Task: estimate the MS-B86bl result for Cl substituting for B in Ba2Pt6BGe in R-3m (1 in 4).
Answer: DOS within ~0.4 eV of EF 0.377 states/eV per atom

Task: estimate the DFT (PBEsol) result for Ti substituting for Mo in MoIr3 in P63/mmc (1 in 6).
Answer: DOS within ~0.4 eV of EF 0.542 states/eV per atom

Task: estimate the hybrid DFT (HSE06) result for substitutional hafnium on the chromium site in C15 NbCr2 in #227 (with 25% hafnium).
Answer: DOS within ~0.4 eV of EF 0.452 states/eV per atom

Task: estimate the DFT (PBEsol) result for Gd substituting for Y (next to 3 Si and 3 Te) in Y8Si3PTe4 in R-3m (1 in 16).
Answer: DOS within ~0.4 eV of EF 0.251 states/eV per atom, spin polarisation of the electronic states near the Fermi level -4.62 %, total magnetization of the cell 6.961 μ_B and maximum atom-resolved spin moment 6.968 μ_B

Q: What does DFT (r2SCAN) give for neutral silver on the tellurium site in Sc6AgTe2 in #189 (calculated in a cell of 27 atoms)?
A: The DOS within ~0.4 eV of EF is 1.126 states/eV per atom.

Task: estimate the hybrid DFT (HSE06) result for neutral tantalum on the vanadium site in ZrTaV2Ge2 in #99 (calculated in a cell of 24 atoms).
Answer: DOS within ~0.4 eV of EF 0.312 states/eV per atom

Q: What does r2SCAN+rVV10 give for Hf2Ge in I4/mcm?
A: The DOS within ~0.4 eV of EF is 0.379 states/eV per atom.

Task: estimate the DFT (r2SCAN) result for substitutional nickel on the zinc site in CaZnSi in #194 (sublattice concentration 1/8).
Answer: DOS within ~0.4 eV of EF 0.299 states/eV per atom